First-principles data

OFR2 gives C₃Ge₂Si₅ (space group Imm2) (remark: doubtful: it relaxed to a cell whose proportions differ from the given one's by over 8%) a ΔEf of 0.11 eV per atom.
optB88-vdW predicts that Hf₄RhZn (space group P4/mmm) (under biaxial strain of +2% in the (001) plane) has a density of states within about 0.2 eV of the Fermi energy of 0.614 states/eV per atom.
DFT-PBEsol gives AlCaPt₂Sc (space group I-4m2) a B0 of 104 GPa.
DFT-r2SCAN predicts that MgIn2GeN4 (space group I-42m) (remark: without LO-TO splitting) has a top zone-centre optical mode of 692 cm⁻¹.
DFT-PBEsol predicts that Rb4KH5 (space group R-3m) (-3% biaxial strain in the (0001) plane, other dimensions held) has a strain-induced change in total energy of 4.614 meV/atom and an average in-plane normal stress (+ tensile, − compressive) of -1.036 GPa.
LDA (VWN) gives Hf3ZrIn2C2 (space group P3m1) a calculated bandgap energy of 0.00 eV.
DFT-HSE06 gives ZnSiN2 (space group R3m) a calculated Eg^dir of 2.038 eV.
DFT-r2SCAN predicts that Hf₂OSi (space group P6₃/mmc) (under biaxial strain of +0.5% in the (0001) plane) has a strain perpendicular to the (0001) plane of -0.485 %.
DFT-r2SCAN gives hexagonal B₂V (+1.5% [0001]/[1-100] shear strain) an avg. NN distance rNN of 1.906 angstrom, a shortest V–neighbor distance in the first coordination shell of 2.272 angstrom and a maximum distance from V to its first-shell neighbors of 2.307 angstrom.
vdW-DF2 predicts that Pt₃SnSr₂ (space group R-3m) has a ΔEf of -0.89 eV per atom.
MS-B86bl predicts that ZrPtPdZn (space group Imm2) (on the lattice of ZrPtNiZn) has a density of states within about 0.2 eV of the Fermi energy of 0.524 states/eV per atom and an average Fermi velocity of 5.121 10⁵ m/s.
DFT-HSE06 gives MgSn (space group Pm-3m) (remark: doubtful: it includes the strain energy of another functional's geometry) a ΔEf of -0.05 eV per atom.
BEEF-vdW gives Li2ThBr6 (space group P-31m) a lowest zone-center optical phonon frequency (negative if imaginary) of -335.8 cm⁻¹.
rev-vdW-DF2 gives AgBO2 (space group C2/m) a conduction-band effective mass of 0.70 m_e.
PET-MAD-S 1.6 (machine-learned potential) gives GaIn₃S₃Te (space group Pm) (under biaxial strain of +0.5% in the (001) plane) a strain-induced change in total energy of 0.201 meV/atom and an average in-plane normal stress (+ tensile, − compressive) of 0.240 GPa.
HSE12s gives NZr₂ (space group P-3m1) a calculated bandgap energy of 0.00 eV.
DFT-HSE06 predicts that Cs3Rb5Se4 (space group Pm) has a lowest zone-center optical phonon frequency (negative if imaginary) of 21.23 cm⁻¹.
rSCAN predicts that C₄Nb₃Ta (space group Pm-3m) has a mean atomic volume of 11.3 Å3/atom.
MACE-MPA-0 (machine-learned potential) gives BaGe₂PdSi (space group I4mm) a B0 of 65 GPa.
DFT-r2SCAN predicts that AgBaGe (space group P-6m2) has a density of states within about 0.2 eV of the Fermi energy of 0.869 states/eV per atom, an average Fermi velocity of 3.389 10⁵ m/s, a polarization-averaged intraband plasma energy of 4.030 eV, a bare in-plane plasma frequency ωp,ab of 4.789 eV, a c-axis Drude plasma frequency of 1.689 eV and a bulk resistivity × MFP, directional mean of 17.30 10⁻¹⁶ Ω m².
DFT-HSE06 gives wurtzite MgSe (space group P6₃mc) (-0.75% axial strain in the [11-20] direction) a calculated bandgap energy of 3.69 eV. In the lab, unstrained MgSe (zinc blende, F-43m) shows a band gap of 4.05 eV (300 K).
DFT-HSE06 predicts that AuBiCa₂ (space group Fm-3m) (under biaxial strain of -0.75% in the (001) plane) has a calculated bandgap energy of 0.00 eV.
TPSS predicts that L12 PtFe3 (space group Pm-3m) has a density of states within about 0.4 eV of the Fermi energy of 1.067 states/eV per atom, a degree of spin polarisation around EF of -59.14 % and a maximum site-projected spin moment of 2.748 Bohr magnetons. When PtFe3 (Pm-3m) is measured, the ordered moment is 2.7 μB (Cu3Au type, for Fe, 4.2 K, atomically ordered).
DFT-HSE06 predicts that SrTe (space group P6₃/mmc) (under 3 GPa pressure) has a lattice parameter a of 4.527 angstrom, a c-axis length of 7.938 angstrom, a density of 5.073 g/cc, an avg. NN distance rNN of 3.282 angstrom, a shortest Te–neighbor distance in the first coordination shell of 3.282 angstrom and a maximum distance from Te to its first-shell neighbors of 3.282 angstrom. Measurements on SrTe (rock-salt, Fm-3m) at ambient pressure find a density of 4.83 g/cm³.